Calculated properties

With r²SCAN+rVV10, we obtain for PbBAsS4 in P2_1 a lead electric field gradient (Vzz) of -21.3 ×10²¹ V/m², an EFG asymmetry parameter η at the Pb site of 0.93, a boron electric field gradient (Vzz) of 2.47 ×10²¹ V/m², an EFG asymmetry parameter η at the B site of 0.16, a magnitude of the B quadrupole coupling constant of 2.42 MHz and a highest B NQR frequency of 1.22 MHz.
With DFT (r2SCAN), we obtain for V2WMo in P4/mmm a molybdenum electric field gradient (Vzz) of -1.10 ×10²¹ V/m², an EFG asymmetry parameter η at the Mo site of 0.00, a magnitude of the Mo quadrupole coupling constant of 0.586 MHz and a highest Mo NQR frequency of 0.176 MHz.
Calculations on BiIrS (bismuth iridium sulfide) in Pca2_1 with DFT (r2SCAN) yield a bismuth electric field gradient (Vzz) of 97.4 ×10²¹ V/m², an EFG asymmetry parameter η at the Bi site of 0.04, a magnitude of the Bi quadrupole coupling constant of 994 MHz, a highest Bi NQR frequency of 166 MHz, a sulfur electric field gradient (Vzz) of 0.84 ×10²¹ V/m² and an EFG asymmetry parameter η at the S site of 0.61.
Calculations on intermetallic Y2Pt3AuSn4 in P-4m2 with DFT (r2SCAN) yield an yttrium electric field gradient (Vzz) of 2.66 ×10²¹ V/m² and an EFG asymmetry parameter η at the Y site of 0.31.